Calculated properties

1. Sc$_{4}$AuAg$_{2}$Cd (R$\bar{3}$m), uniaxial strain ε = +3% along [0001]: HSE06 hybrid DFT calculated band gap 0.0 eV
2. Ta$_{8}$In (I4/mmm): HSE06 hybrid DFT calculated band gap 0.0 eV